First-principles data

DFT-PBE run on Al2 N6 Sc3 Y1 (P3m1) finished: length of lattice vector a = 3.155 angstrom, unit cell dimension c = 15.33 angstrom
DFT-PBEsol run on Mn3Sn (P63/mmc), Pb substituting for Sn, 16.7% Pb finished: length of lattice vector a = 5.388 angstrom, unit cell dimension c = 4.253 angstrom, mean distance between the dopant and its 12 nearest neighbours = 2.736 angstrom, atomic volume change ΔΩ/Ω_0 = 0.869 %
DFT-PBE run on Al2 Ga1 In1 P4 (Pm), Ge incorporated on the P sublattice (next to 1 Al, 2 Ga and 1 In), 12.5% Ge doping finished: length of lattice vector a = 6.986 angstrom, lattice constant b = 3.995 angstrom, unit cell dimension c = 6.864 angstrom, mean distance between the dopant and its 4 nearest neighbours = 2.491 angstrom, atomic volume change ΔΩ/Ω_0 = 1.726 %
DFT-PBEsol run on Hg1 Na2 Sn1 (F-43m) finished: length of lattice vector a = 7.203 angstrom
DFT (r2SCAN) run on Ga2 S1 Se1, 2D slab finished: length of lattice vector a = 3.679 angstrom, avg. NN distance r_NN = 2.399 angstrom, thickness between the outermost atoms = 4.667 angstrom, Se–neighbour distance averaged over the 3 closest atoms = 2.438 angstrom
DFT-PBEsol run on Fe2 Mn1 (P-3m1) (remark: not the ground state) finished: length of lattice vector a = 2.424 angstrom, unit cell dimension c = 5.961 angstrom, ρ = 9.120 g cm⁻³, avg. NN distance r_NN = 2.423 angstrom, smallest interatomic separation = 2.423 angstrom
PBE+D3(BJ) run on W2Mo2SSe7 (Cm) finished: length of lattice vector a = 26.02 angstrom, lattice constant b = 3.261 angstrom, unit cell dimension c = 5.647 angstrom
DFT-PBE run on LuGaO3 (R32) finished: length of lattice vector a = 5.348 angstrom, unit cell dimension c = 14.39 angstrom, ρ = 8.180 g cm⁻³, avg. NN distance r_NN = 2.072 angstrom, Ga–neighbour distance averaged over the 6 closest atoms = 2.071 angstrom [lab value: LuGaO3 (phase not stated): density = 8.8 g/cm³]
DFT-PBE run on Ba2 Co2 Mg3 Zr2 (P2/m) finished: length of lattice vector a = 8.155 angstrom, lattice constant b = 3.745 angstrom, unit cell dimension c = 8.287 angstrom, ρ = 4.683 g cm⁻³, avg. NN distance r_NN = 2.834 angstrom, ∠(a, c) of the conventional cell = 114.8 deg
DFT-PBE run on Fe1 Mn1 V2 (P4/mmm), Cr incorporated on the Fe sublattice, 12.5% Cr doping finished: length of lattice vector a = 2.875 angstrom, unit cell dimension c = 5.733 angstrom, mean distance between the dopant and its 8 nearest neighbours = 2.486 angstrom, atomic volume change ΔΩ/Ω_0 = 0.020 %
r2SCAN+D3(BJ) run on Sb4SSe3Te2 (Cm) finished: length of lattice vector a = 19.73 angstrom, lattice constant b = 4.088 angstrom, unit cell dimension c = 7.080 angstrom, ρ = 5.926 g cm⁻³, avg. NN distance r_NN = 2.841 angstrom, ∠(a, c) of the conventional cell = 97.00 deg
DFT-PBEsol run on Ir2SbAsS2 (P21) finished: length of lattice vector a = 5.908 angstrom, lattice constant b = 5.908 angstrom, unit cell dimension c = 5.916 angstrom